Simulation summary

| Formula | Case | Theory | Remark | Result |
|---|---|---|---|---|
| m-HfO2 | Sr-S pair (Sr_Hf–S_O), charge +4, at a 3-fold site of O, C1 symmetry, local vibrational mode: the highest of 3, mainly a stretch of O-S | DFT-r2SCAN | its lab check passed, but had no case like this | harmonic wavenumber ν̃ 944 1/cm; vibrational frequency in the harmonic approximation with the defect's sulfur-32 replaced by sulfur-34 935 1/cm; harmonic LVM frequency with one ¹⁶O located 1.54 Å from the defect S replaced by ¹⁸O 913 1/cm |
| (NH2 + H)/AlN(10-10) at full coverage (one NH2 atop each surface Al, one H atop each surface N) | band of the antisymmetric N-H stretch of weakly hydrogen-bonded NH2 bonded to Al and Hf (one mode per cell) at the reacting site after the step N-H* + Hf(NEtMe)4 → N-Hf(NEtMe)3* + HNEtMe, cell covering 0.9 square nanometres | DFT-PBEsol | the product may have lower forms | band position (harmonic approximation) 3336 1/cm |